Crystal; Case; Functional; Remark; Net Bader charge on the adsorbate [e]; Work function change on adsorption [eV]; Highest harmonic wavenumber of the adsorbate [cm-1]
NH3 adsorbed on Ir(211) precovered with 1.6 acac per nm²; 1.82 nm² cell, acac: acetylacetonate; rev-vdW-DF2; "the layer rearranges into a lower form than its reference; the search may have missed a lower arrangement of the layer"; 0.23; -0.30; 3441